Q: What does DFT (r2SCAN) give for the complex of two aluminum atoms replacing two copper atoms in Cu in Fm-3m (108-site supercell) (remark: this method missed its lab check on indium's pairs in Cu and Ag; may not be converged with the k-mesh)?
A: The maximum binding energy among the configurations examined (attraction positive) is 0.012 eV.

Task: estimate the RPBE on r2SCAN+rVV10 geometries result for single V atom on freestanding monolayer h-BN with a tetravacancy (one B and its three nearest neighbours missing) (remark: the same calculation in r2SCAN+rVV10 missed its lab check).
Answer: binding strength at the deepest site, measured from the isolated atom (positive if bound) 2.12 eV and ΔE_min (ref. adatom on pristine sheet) -1.84 eV

Q: What does RPBE on r2SCAN+rVV10 geometries give for one Au atom on free-standing pristine monolayer 1H-MoS2 (remark: the same calculation in r2SCAN+rVV10 missed its lab check)?
A: The binding strength at the deepest site, measured from the isolated atom (positive if bound) is 0.33 eV and the saddle-point energy for permeation relative to the free atom is 6.56 eV.

Task: estimate the HSE06+rVV10 on r2SCAN+rVV10 geometries result for one In atom on freestanding single-layer h-BN with an isolated B monovacancy (remark: the same calculation in r2SCAN+rVV10 missed its lab check).
Answer: binding strength at the deepest site, measured from the isolated atom (positive if bound) 6.24 eV, saddle-point energy for permeation relative to the free atom -5.11 eV, ΔE_min (ref. adatom on pristine sheet) -5.94 eV and relative energy of the pass-through transition state (zero: adatom on pristine sheet) -4.81 eV

Q: What does HSE06+rVV10 on r2SCAN+rVV10 geometries give for single Zn atom on free-standing monolayer 1H-WS2 with a V_WS6 vacancy complex (one W and its six S neighbours missing) (remark: the same calculation in r2SCAN+rVV10 missed its lab check; the empty opening is metastable)?
A: The binding strength at the deepest site, measured from the isolated atom (positive if bound) is 4.20 eV and the ΔE_min (ref. adatom on pristine sheet) is -4.01 eV.

Q: What does rev-vdW-DF2 on r2SCAN+rVV10 geometries give for one Zn atom on free-standing graphene with a divacancy whose 4 rim atoms are replaced by O (remark: the same calculation in r2SCAN+rVV10 missed its lab check)?
A: The binding strength at the deepest site, measured from the isolated atom (positive if bound) is 0.13 eV, the saddle-point energy for permeation relative to the free atom is 3.08 eV, the ΔE_min (ref. adatom on pristine sheet) is 0.00 eV and the relative energy of the pass-through transition state (zero: adatom on pristine sheet) is 3.20 eV.

Task: estimate the RPBE on rescaled r2SCAN geometries result for a pair of H atoms occupying interstitial sites in Al in Fm-3m (108-site supercell, 2.79 Å apart, sharing 1 host neighbour, each H beside 4 Al) (remark: not checked against measurements; takes r2SCAN's k-mesh correction, which is too large for this functional).
Answer: binding energy Eb (positive values indicate an attractive interaction) -0.030 eV

Task: estimate the HSE06+rVV10 on r2SCAN+rVV10 geometries result for one Fe atom on free-standing pristine monolayer 1T-PtSe2 (remark: the same calculation in r2SCAN+rVV10 missed its lab check).
Answer: binding strength at the deepest site, measured from the isolated atom (positive if bound) 2.26 eV

Q: What does r2SCAN+rVV10 give for single Ti atom on freestanding pristine monolayer WSe2 in the 1H phase (remark: this method missed its lab check; a lower state that displaces an atom of the sheet isn't counted)?
A: The binding strength at the deepest site, measured from the isolated atom (positive if bound) is 1.74 eV and the ΔE at the most stable site vs. bulk Ti is 3.13 eV.

Q: What does rev-vdW-DF2 on r2SCAN+rVV10 geometries give for one Li atom on free-standing pristine graphene, at 4% biaxial tension (remark: the same calculation in r2SCAN+rVV10 missed its lab check)?
A: The binding strength at the deepest site, measured from the isolated atom (positive if bound) is 1.67 eV and the saddle-point energy for permeation relative to the free atom is 4.13 eV.

Q: What does r2SCAN+rVV10 give for isolated Sr atom on a suspended pristine 1T-PtSe2 monolayer (remark: this method missed its lab check)?
A: The binding strength at the deepest site, measured from the isolated atom (positive if bound) is 2.78 eV and the ΔE at the most stable site vs. bulk Sr is -0.80 eV.

Task: estimate the RPBE on r2SCAN+rVV10 geometries result for an Ag adatom on suspended graphene with a double vacancy in which 4 of the edge carbons are substituted by O (remark: the same calculation in r2SCAN+rVV10 missed its lab check).
Answer: binding strength at the deepest site, measured from the isolated atom (positive if bound) -0.31 eV, saddle-point energy for permeation relative to the free atom 2.58 eV, ΔE_min (ref. adatom on pristine sheet) 0.07 eV and relative energy of the pass-through transition state (zero: adatom on pristine sheet) 2.34 eV